Within PBEsol, Mg2SrH6 (P-31m) is found to have a lowest ω_opt(Γ) (< 0 if imaginary) of 64.31 cm-1, an ε_∞ (isotropic average) of 3.796, a n_avg (long-wavelength limit, mean over directions) of 1.948 and an extraordinary minus ordinary refractive index of -0.052. Cu2AgY3 (P4/mmm) was studied in PBEsol, where its lowest ω_opt(Γ) (< 0 if imaginary) equals 66.18 cm-1. Within PET-OMat-S (machine-learned potential), Y3IrNi2Al3 (P-62m) is found to have a lowest ω_opt(Γ) (< 0 if imaginary) of 92.16 cm-1. Zr3N (R-3c) was studied in PBEsol, where its lowest ω_opt(Γ) (< 0 if imaginary) equals 108.1 cm-1. ZnAgYLa (F-43m) was studied in MACE-MPA-0 (machine-learned potential), where its lowest ω_opt(Γ) (< 0 if imaginary) equals 66.68 cm-1. Within PBEsol, NiCo2Mo3Si3 (P3m1) is found to have a lowest ω_opt(Γ) (< 0 if imaginary) of 61.17 cm-1. AgCu9 (P4/m) was studied in PBEsol, where its lowest ω_opt(Γ) (< 0 if imaginary) equals 113.3 cm-1. Mo4W3Ta2 (P-3m1) was studied in PET-OMat-S (machine-learned potential), where its lowest ω_opt(Γ) (< 0 if imaginary) equals 113.3 cm-1.